Calculated properties

| compound | symmetry | system | theory | remark | result |
|---|---|---|---|---|---|
| fcc cobalt | - | - | PBEsol+DMFT | - | largest paramagnetic-state d-shell local moment at long times 0.729 μ_B; largest instantaneous d-electron local moment 1.613 μ_B; quasiparticle mass enhancement 1/Z 2.191 |
| Sc5Si2Te2 | - | thin film exposing the (001) face, thickness t ≈ 11 Å (ordered-cell indices), Ga substitution at the outermost Sc sites | LDA | - | work function φ 4.39 eV |
| LiBaOH | P4/nmm | neutral V_Ba defect, periodic cell with 32 atoms | PBEsol | doubtful: the moment doesn't fit the electron count, so bands are partly filled on this k-mesh | calculated widest gap in the density of states around E_F 2.686 eV; calculated HOMO-LUMO gap 0.000 eV |
| Mn-Ir-Co-Al compound MnIrCoAl | F-43m | neutral V_Ir defect, periodic cell with 32 atoms | r2SCAN | - | electronic density of states near the Fermi level (within about 0.4 eV) 0.680 states/eV per atom; spin polarization near E_F -8.07 %; total spin moment per cell 36.6 μ_B; largest local spin magnetic moment μ_spin 3.583 μ_B |
| BaCa2La3Ge3Sn3 | C2 | - | r2SCAN | - | average nearest-neighbor distance around Ca (CN = 7) 3.305 Å; average nearest-neighbor distance around Ba (CN = 7) 3.408 Å |
| KCoCl3 | P63/mmc | (10-10) surface, 5.9 Å film | SCAN+rVV10 | - | conduction band minimum below the vacuum level 3.80 eV |
| La2Ir4GeAs3 | P-4m2 | Sn_Ge defect, site fraction 1/4 | vdW-DF-C09 | - | electronic density of states near the Fermi level (within about 0.4 eV) 0.562 states/eV per atom |
| cobalt zirconium silicide (Co2ZrSi2) | I4/mmm | Be_Co defect, site fraction 1/10 | LDA | - | electronic density of states near the Fermi level (within about 0.4 eV) 0.587 states/eV per atom |